Computed values

We ran HSE on an O vacancy with added S near the interface of monoclinic HfO2(001) on amorphous SiO2 (0.2 Å into the monoclinic HfO2 from interface 1) (remark: one site in one model; the defect moves or rebonds away from this site; this method missed its lab check) and found that its Fermi-contact term A_iso for S-33, atom of highest spin density, q = +1 is 23.7 MHz. When an N dangling bond (backed by two Si) with S in place of the N near the interface of Si3N4 on the polar faces of GaN (5.4 Å into the amorphous Si3N4 from interface 1, the Ga face, (0001), of GaN against Si3N4) is calculated with HSE (remark: one site in one model; this method missed its lab check), the Fermi-contact term A_iso for S-33, atom of highest spin density, q = +1 is 33.0 MHz.